{"formula": "hydroxylated (001) surface of anatase TiO₂ with 4.7 terminal OH groups per nm²", "case": "surface Ti atom (bonded to 6 O; 1.5 Å below the adsorbate-free surface's top heavy atom) beside intact adsorbed HfI4, coverage 0.78 per nm²", "xc": "PBEsol ΔSCF on r2SCAN+rVV10 geometries", "remark": "its lab check passed, but had no case like this; the real surface's full reconstruction is left out; less sure, as electrons probably drifted into a level that the hole pulls down; less sure for a transition metal in a compound", "core-level Ti 2p3/2 binding-energy shift (relative to the substrate's own line) [eV]": 0.17}
{"formula": "a-In–Ga–Zn–O with cation ratio In:Ga:Zn = 5:1:6", "case": "In atom (bonded to 6 O; 3.27 Å from the defect) at an O vacancy (charge 0; the missing O was bonded to 4 Zn; nearest metals Zn at 1.5 Å, Zn at 1.6 Å, Zn at 1.7 Å, Zn at 2.9 Å and Zn at 3.2 Å)", "xc": "r2SCAN", "remark": "not checked against measurements; a learned potential made the glass; with the core hole its sign may differ", "initial-state In 1s binding-energy shift (relative to its element's mean in the defect-free film) [eV]": 0.51, "initial-state In 1s binding-energy shift (relative to the same atom without the defect) [eV]": 0.07}
{"formula": "bare Ta(110)", "case": "surface Ta atom (bonded to 10 Ta, and to Hf of the adsorbate; 0.1 Å below the adsorbate-free surface's top heavy atom) beside the adsorbed product of the step Hf(NMe2)4 → Hf(NMe2)3* + NMe2*, coverage 0.81 per nm²", "xc": "PBEsol ΔSCF on r2SCAN+rVV10 geometries", "remark": "its lab check passed, but had no case like this; the product may have lower forms", "core-level Ta 4f7/2 binding energy (from the Fermi level, calibrated to one measured line) [eV]": 21.70, "core-level Ta 4f7/2 binding-energy shift (relative to the substrate's own line) [eV]": 0.13}
{"formula": "amorphous indium-gallium oxide (1:2 In:Ga)", "case": "O atom (bonded to 3 Ga; 3.06 Å from the defect) at interstitial H (charge -1; as a hydroxyl; nearest metals Ga at 2.5 Å, In at 2.7 Å, Ga at 2.8 Å, Ga at 3.0 Å and In at 3.1 Å)", "xc": "r2SCAN", "remark": "not checked against measurements; a learned potential made the glass; metals trap two of the electrons, and in HSE06 such forms are almost never as stable as charge +1; without the cell's charged background, about 0.2 eV higher per unit of positive charge; with the core hole its sign may differ", "initial-state O 1s binding-energy shift (relative to its element's mean in the defect-free film) [eV]": -0.24, "initial-state O 1s binding-energy shift (relative to the same atom without the defect) [eV]": -0.16}
{"formula": "amorphous In-Zn oxide (In:Zn = 1:5)", "case": "O atom (neighbours Zn at 1.94 Å (which has 4 O), Zn at 2.04 Å (4 O), Zn at 2.05 Å (5 O), In at 2.06 Å (5 O)), defect-free, quenched sample 4, 1 eV broadening, energy scale calibrated to ZnO's measured peak", "xc": "LAK with a full core hole on r2SCAN geometries", "remark": "such values missed their lab check; a learned potential made the glass", "onset of the O K-edge absorption (where the cross-section reaches 0.25 Mb) [eV]": 531.50, "centroid of the O K-edge absorption (over 528 to 548 eV) [eV]": 538.57, "peak energy of the O K-edge absorption (1st of 2 peaks) [eV]": 535.1, "peak energy of the O K-edge absorption (2nd of 2 peaks) [eV]": 540.8}
{"formula": "SiMe3(NHSiMe3) adsorbed on a free monolayer of WSe2", "case": "coverage 0.66 per nm², intact", "xc": "r2SCAN+rVV10", "deformation energy of the surface [eV]": 0.00, "deformation energy of the adsorbate [eV]": 0.04, "interaction energy of the deformed adsorbate and surface [eV]": -0.57, "nonlocal dispersion term of the adsorption energy [eV]": -0.46}
{"formula": "a-In–Ga–Zn–O with cation ratio In:Ga:Zn = 1:3:2", "case": "In atom (neighbours O at 2.07, 2.22, 2.24, 2.25, 2.26 and 2.32 Å; nearest metal Ga at 3.10 Å), defect-free, quenched sample 8", "xc": "r2SCAN ΔSCF", "remark": "not checked against measurements; a learned potential made the glass", "core-level In 3d binding-energy shift (relative to its element's mean in the defect-free film) [eV]": 0.18}
{"formula": "atomic N adsorbed on Rh(100)", "xc": "RPBE//rev-vdW-DF2", "remark": "the same calculation in rev-vdW-DF2 missed its lab check", "formation energy (against NH3(g) and H2(g)) [eV]": 0.68}
{"formula": "Si(100)-(2×1), with one H on each dimer atom", "case": "N atom (in NO; bonded to O, and to 2 Si of the surface) of reacted NO (inserted into a surface Si-Si bond), coverage 0.85 per nm²", "xc": "HSE06 ΔSCF on r2SCAN+rVV10 geometries", "remark": "not checked against measurements; other products may be lower; less sure, as electrons probably drifted into a level that the hole pulls down", "core-level N 1s binding-energy shift (relative to N bonded to 3 H in gaseous NH3) [eV]": -1.53}
{"formula": "monoclinic ZrO2", "sg": "P21/c", "case": "La on Zr's site next to Sc on Zr's site, charge -1, spin 1/2, about C1 symmetry, nucleus: La with 7 O at 2.25 to 2.48 Å, part of the defect, 2.37 Å from the atom with the most spin", "xc": "r2SCAN on HSE06 geometries", "remark": "this charge is never the stable one; the isotropic part lacks core polarization", "isotropic ¹³⁹La hyperfine coupling a [MHz]": 147, "axial ¹³⁹La hyperfine coupling b (A∥ = a + 2b) [MHz]": 37.3}
{"formula": "wurtzite GaN", "sg": "P63mc", "case": "Cd on Ga's site next to Cd on Ga's site, charge +1, spin 3/2, about C1 symmetry, nucleus: Ga with 4 N at 1.94 Å, 5.18 Å from the atom with the most spin", "xc": "HSE06", "remark": "the isotropic part lacks core polarization", "isotropic ⁶⁹Ga hyperfine coupling a [MHz]": -31.4, "axial ⁶⁹Ga hyperfine coupling b (A∥ = a + 2b) [MHz]": 0.59}
{"formula": "bare Ru(0001) surface", "case": "O atom (bonded to C and Si, and to Ru of the surface; one of 2 alike) of intact adsorbed Si(nPr)(OMe)3, coverage 0.63 per nm²", "xc": "r2SCAN on r2SCAN+rVV10 geometries", "Bader charge of O (ground state) [e]": -1.37, "Bader charge of O (with the core hole, counting its charge) [e]": -0.83, "adsorbate's gain of Bader electrons with the core hole (which overstates the charge transfer)": 0.37}
{"formula": "N diffusion along the coincidence interface of Cu(111) with N-terminated TiN(111)", "case": "matched at 4:3 surface cells, rotated by 30°, TiN strained by -2.4% and -2.4%", "xc": "RPBE", "remark": "the same calculation in r2SCAN missed its lab check; an idealized interface", "migration barrier of the interstitial N (along [-101]) [eV]": 0.82, "migration barrier of the interstitial N (along [1-21]) [eV]": 0.82}
{"formula": "iPrOH adsorbed on bare hexagonal La2O3(0001)", "case": "coverage 0.83 per nm², intact", "xc": "rev-vdW-DF2//r2SCAN+rVV10", "adsorption energy (negative if bound) [eV]": -0.79}
{"formula": "amorphous gallium-zinc oxide (1:1 Ga:Zn)", "case": "O atom (bonded to 4 Zn; 3.66 Å from the defect) at interstitial H (charge -1; as H on metal; nearest metals Ga at 1.6 Å, Zn at 2.2 Å, Ga at 2.5 Å, Zn at 2.9 Å and Zn at 3.0 Å)", "xc": "r2SCAN", "remark": "such values missed their lab check; a learned potential made the glass; usually not the lowest form at this charge", "quadrupole coupling C_Q of ¹⁷O [MHz]": 2.85, "field-gradient asymmetry η": 0.69}
{"formula": "gas-phase reaction [LiMe]2 → 2 LiMe", "xc": "a collision-limit estimate on PBE0-D3(BJ)", "remark": "not checked against measurements", "log10 of an upper bound on the high-pressure rate constant in s⁻¹ (200 °C)": -5.3, "log10 of an upper bound on the high-pressure rate constant in s⁻¹ (300 °C)": -1.6, "log10 of an upper bound on the high-pressure rate constant in s⁻¹ (400 °C)": 0.9}